DFT results

Crystal & Symmetry & Functional & Result & measured \\
\hline
ordered Zr$_{0.5}$Ti$_{0.5}$O$_{2}$ & I4$_{1}$/a, no. 88 & r2SCAN+U & density 5.22 g/cm³; energy above competing phases 19 meV/atom & Zr0.5Ti0.5O2 (orthorhombic, Pbcn): density 5.15 g/cm³ (theoretical density from unit cell) \\
NiTi$_{11}$O$_{24}$ & P2, no. 3 & r2SCAN+U & density 4.42 g/cm³; energy above competing phases 41 meV/atom & - \\
Li$_{2}$Al$_{2}$W$_{3}$TeO$_{16}$ & Cmm2, no. 35 & r2SCAN & density 6.75 g/cm³; energy above competing phases 70 meV/atom; cohesive energy 5.72 eV/atom & - \\
La2HfN3 & C2/m & r2SCAN & density 8.82 g/cm³; energy above competing phases 43 meV/atom; cohesive energy 6.42 eV/atom; states at Fermi level 0.22 per eV per atom & - \\
MgBeSe$_{2}$ & I$\bar{4}$2d, no. 122 & r2SCAN+rVV10 & density 3.76 g/cm³; energy above competing phases 53 meV/atom; cohesive energy 3.93 eV/atom & - \\
ordered Mg$_{0.5}$Hg$_{0.5}$S & R$\bar{3}$m, no. 166 & r2SCAN & density 4.97 g/cm³; energy above competing phases 68 meV/atom; cohesive energy 2.91 eV/atom & - \\
LaAsS & Pnma, no. 62 & r2SCAN+rVV10 & density 5.74 g/cm³; energy above competing phases -101 meV/atom; cohesive energy 5.38 eV/atom; states at Fermi level 0.00 per eV per atom & - \\
LaNb$_{3}$O$_{6}$ & P$\bar{6}$2m, no. 189 & r2SCAN & density 6.26 g/cm³; energy above competing phases -50 meV/atom; cohesive energy 7.02 eV/atom & - \\
double perovskite Ba2YBiO6 & Fm-3m & r2SCAN+rVV10 & density 7.04 g/cm³; energy above competing phases 7 meV/atom; cohesive energy 5.59 eV/atom & - \\
InAl2As3 & Cc & r2SCAN+rVV10 & density 4.48 g/cm³; energy above competing phases 3 meV/atom; cohesive energy 3.74 eV/atom & - \\
Ti$_{4}$MoSe$_{4}$ & I4/m, no. 87 & r2SCAN & density 6.20 g/cm³; energy above competing phases 21 meV/atom; cohesive energy 4.94 eV/atom; states at Fermi level 0.45 per eV per atom & - \\
3R-NbS2 & R3m & vdW-DF-cx & density 4.60 g/cm³; energy above competing phases 13 meV/atom; states at Fermi level 0.91 per eV per atom & density 4.4 g/cm³ (rhombohedral, 298 K) \\